Calculated properties

crystal & symmetry & system & functional & remark & substitution energy [eV] \\
\hline
tetragonal Sr$_{4}$In$_{2}$N & No. 141 & P on the N site, 1 in 4 & PET-OMat-S (machine-learned potential) & - & 0.13 \\
Sr2ZnTeO6 & C2/m & Sb substituting for Zn, 1 in 4 & optB88-vdW & doubtful: it includes the strain energy of another functional's geometry & 1.64 \\
V7Ni6 & R-3m & Nb substituting for V (6-fold site), 1 in 28 & DFT-r2SCAN & - & 0.69 \\
monoclinic TiBi$_{4}$ & No. 15 & Hf on the Ti site, 1 in 6 & DFT-PBEsol & - & 0.23 \\
monoclinic ZrNbB$_{2}$ & No. 5 & Ga on the B site (9-fold site), 1 in 14 & PET-OMat-S (machine-learned potential) & - & 1.90 \\
orthorhombic ZrCoSi & No. 62 & Al on the Si site, 1 in 8 & DFT (LDA) & doubtful: it includes the strain energy of another functional's geometry & 1.41 \\
TlCuHfS3 & Cmcm & Bi substituting for Hf, 1 in 6 & BEEF-vdW & doubtful: it includes the strain energy of another functional's geometry & 4.49 \\
monoclinic Y$_{3}$Pd$_{8}$Au & No. 8 & Ag on the Pd site (site 4 of 4), 1 in 24 & DFT-PBEsol & doubtful: the cells may differ in a second way, such as a distortion that only some of them made, so their differences needn't come from the stated change & 0.60 \\
Sc5SnBi4 & I4/m & Pb substituting for Bi, 1 in 12 & DFT-HSE06 & - & 1.23 \\
trigonal Hf$_{4}$S$_{4}$SeTe$_{3}$ & No. 156 & O on the S site (site 2 of 4), 1 in 12 & r²SCAN+D3(BJ) & doubtful & -1.93 \\
CaCoSb2 & P4/nmm & Au substituting for Co, 1 in 8 & PET-OMat-S (machine-learned potential) & - & 0.10 \\
CsCl-type PdIn & - & Ca on the In site, 1 in 16 & WC & doubtful: it includes the strain energy of another functional's geometry & -0.89 \\
rhombohedral La$_{8}$SbP$_{3}$Te$_{4}$ & No. 166 & As on the P site, 1 in 6 & PET-OMAD-S (machine-learned potential) & - & 0.10 \\
chalcopyrite silver indium selenide & - & Ni on the Ag site, 1 in 8 & PET-OMat-S (machine-learned potential) & - & 0.71 \\
rhombohedral RbCrC$_{2}$O$_{6}$ & No. 148 & Si on the C site, 1 in 8 & r²SCAN+rVV10 & - & -2.34 \\
monoclinic KAsSe$_{2}$ & No. 9 & S on the Se site (site 2 of 4), 1 in 16 & DFT-PBEsol & - & -0.13 \\
beta-Mn-type Mo$_{3}$Al$_{2}$C & - & Cd on the Al site, 1 in 8 & DFT-HSE06 & - & 1.07 \\
Sr2SnO4 & Cmce & Lu substituting for Sr, 1 in 8 & optB88-vdW & doubtful: it includes the strain energy of another functional's geometry & 0.15 \\
Ge5Si2C & Cmm2 & B substituting for C, 1 in 4 & DFT-PBEsol & - & -1.31 \\
tetragonal Ti$_{9}$NbZn$_{2}$ & No. 123 & Hf on the Ti site (site 2 of 4), 1 in 18 & SG4 & doubtful: it includes the strain energy of another functional's geometry & 0.19 \\
monoclinic TaWSSe$_{3}$ & No. 8 & Br on the Se site (site 1 of 6), 1 in 12 & DFT-r2SCAN & doubtful: it includes the strain energy of another functional's geometry & -0.50 \\
ilmenite-type zinc metastannate & - & Na on the Zn site, 1 in 8 & BEEF-vdW & doubtful: it includes the strain energy of another functional's geometry & 1.22 \\
tetragonal CuIn$_{2}$AsSe$_{2}$ & No. 119 & Br on the Se site, 1 in 10 & SOGGA & - & 0.57 \\
CuAu-type NbIr & - & Pd on the Nb site, 1 in 16 & optB88-vdW & doubtful: it includes the strain energy of another functional's geometry & 0.55 \\